DFT results

Within r2SCAN+U, LiFeAs2O7 (C2) is found to have a largest spin magnetic moment in an atom-centered sphere of 4.01 μB. In the lab, it shows an ordered moment of 4.28 μB (for Fe, incommensurate spiral structure, neutron powder diffraction).